{"formula": "cobalt diselenide", "sg": "Fd-3m, no. 227", "case": "(001) slab, 4.8 Å thick film", "xc": "hybrid DFT (HSE06)", "computed band gap [eV]": 0.00, "experimental value": "bulk CoSe2 (pyrite, Pa-3): band gap 0 eV (a metal, no gap)"}
{"formula": "Nb5In2", "sg": "C2/m", "xc": "hybrid DFT (HSE06)", "computed band gap [eV]": 0.00}
{"formula": "GaTi4C2S", "sg": "P-6m2, no. 187", "xc": "DFT (LDA)", "computed band gap [eV]": 0.00}
{"formula": "Al4Cu2Ti3", "sg": "C2/m, no. 12", "case": "(001) slab, 6.8 Å thick film", "xc": "hybrid DFT (HSE06)", "computed band gap [eV]": 0.00}